Computed values

According to r²SCAN with HSE06 band edges, HfGe2 on CdZnTe2(001) (remark: this method failed a lab check: a barrier's change between two contacts on one III–V crystal; this method failed a lab check: a barrier's change between two nitrides or other such compounds on Si or Ge) has a barrier height Φ_Bn of 0.39 eV and a barrier height Φ_Bp of 1.09 eV.
At the r²SCAN+rVV10 level, an orthorhombic InGaN2(110) [wurtzite (10-10)]/orthorhombic TaVO5(100) junction shows an ideal work of separation of 0.47 J m⁻², a shortest distance across the interface of 1.97 Å and an interface dipole potential step ΔV of -0.83 eV.
At the r²SCAN+rVV10 level, R-3m Ba3V2O8(01-12) on P63/m PrBr3(10-10) shows an ideal work of separation of 0.77 J m⁻², a shortest distance across the interface of 2.28 Å and an interface dipole potential step ΔV of -1.63 eV.
According to r²SCAN with HSE06 band edges, a HfGa2 contact to 6H-SiC(000-1) (remark: this method failed its lab check) has a barrier height Φ_Bn of 1.27 eV and a barrier height Φ_Bp of 1.63 eV.
At the HSE06 with r²SCAN's spin-orbit shift level, 1L-PtTe2/1L-HfSSe (remark: unreliable, as it has next to no gap) shows a theoretical energy gap of the bottom layer of 1.411 eV and a theoretical energy gap of the top layer of 0.646 eV.
At the r²SCAN level, the amorphous Al2O3/crystalline W3Zr interface, interfacial oxygen 2 nm⁻² (remark: a learned potential made the glass; this method failed its lab check) shows an effective gate work function φ_m,eff of 4.049 eV.
At the HSE06 with spin–orbit coupling level, Al0.5Ga0.5N/Al0.25Ga0.75N on GaN(0001) (remark: this method failed a lab check: barrier for holes) shows a valence band offset of the first layer with respect to the second layer of -0.099 eV.
According to r²SCAN, Au3In on c-BN(001) has an areal energy density of the interface of 4.87 J m⁻².
At the r²SCAN+rVV10 level, RuAl(110) on IrSi(011) (MnP structure) shows an interfacial separation of 1.77 Å.
At the r²SCAN+rVV10 level, a tetragonal HfO2(001)/tetragonal AlGaAs2(001) [zincblende (100)] junction shows an ideal work of separation of 0.52 J m⁻², a shortest distance across the interface of 1.96 Å and an interface dipole potential step ΔV of -0.52 eV.
At the r²SCAN+rVV10 level, a tetragonal CoSn2(110)/orthorhombic MoO3(100) junction (remark: this method failed a lab check: work of separation) shows an ideal work of separation of 0.66 J m⁻².
According to r²SCAN, amorphous SiO2/largely crystalline HfO2 with an oxide layer of Pa, at 3.6×10¹⁴ cations/cm² (remark: a learned potential made the glass; this method failed its lab check) has a V_th shift of -0.233 V, a change in thickness on adding the layer of 1.673 Å and a formation energy per cation from the crystalline oxide of 0.209 eV.
According to r²SCAN, a TiPdGe contact to O-terminated diamond(111) has an areal energy density of the interface of -5.83 J m⁻².
At the r²SCAN+rVV10 level, I4/mcm V5Si3(110) on P-4m2 InGaP2(100) [zincblende (110)] (remark: this method failed a lab check: work of separation) shows an ideal work of separation of 2.77 J m⁻².
At the r²SCAN level, AuTi on amorphous Al2O3 (remark: a learned potential made the glass) shows a work function of the separated electrode of 3.903 eV and a work of separation with slabs frozen at the interface geometry of 1.943 J m⁻².
At the r²SCAN+rVV10 level, P63mc CdSe(10-10) on Pnnm OsSb2(101) shows an ideal work of separation of 0.91 J m⁻², a shortest distance across the interface of 2.67 Å and an interface dipole potential step ΔV of 0.26 eV.
According to r²SCAN+rVV10, P4/mbm Nb3B2(100) on Fm-3m Al(100) has an ideal work of separation of 3.76 J m⁻², a shortest distance across the interface of 2.22 Å and a contact potential difference of -0.33 eV.
At the r²SCAN+rVV10 level, tetragonal zirconia-type ZrO2(001) covered by Cu(001) (remark: this method failed a lab check: a work of adhesion's change between two substrates) shows an ideal work of separation of 1.03 J m⁻², an effective work of adhesion min(W_sep, 2γ_metal) of 1.03 J m⁻² and a contact angle of 119 deg. Measurements on Cu on ZrO2 find a work of adhesion of 0.65 J/m² (liquid metal).
At the r²SCAN+rVV10 level, a tetragonal MoSi2(001)/tetragonal Ta2B(001) junction shows an ideal work of separation of 4.42 J m⁻², a shortest distance across the interface of 2.43 Å and a contact potential difference of -0.43 eV.
According to r²SCAN, the amorphous HfO2/crystalline Nb3Ni interface, interfacial oxygen 4.5 nm⁻² (remark: a learned potential made the glass) has a work function of the separated electrode of 4.619 eV and a work of separation with slabs frozen at the interface geometry of 3.361 J m⁻².
At the r²SCAN+rVV10 with HSE06 band edges level, Ca-terminated CaSnO3(010) covered by CuAu(101) shows a barrier height Φ_Bn of 0.90 eV.
According to r²SCAN with HSE06 band edges, an YAu contact to GaN(0001) (remark: this method failed its lab check) has a barrier height Φ_Bn of 1.16 eV and a barrier height Φ_Bp of 1.99 eV.
According to r²SCAN with HSE06 band edges, a Mo3Ge contact to InP(100) (remark: this method failed its lab check) has a barrier height Φ_Bn of 0.29 eV and a barrier height Φ_Bp of 1.05 eV.
At the a dielectric-dependent hybrid with spin–orbit coupling level, the junction between β-In0.5Al0.5GaO3 and β-Ga0.75Al1.25O3, pseudomorphic on β-Ga2O3(010) shows a conduction band offset of the second layer with respect to the first layer of 1.383 eV, a theoretical energy gap of the first layer of 4.691 eV and a theoretical energy gap of the second layer of 6.367 eV.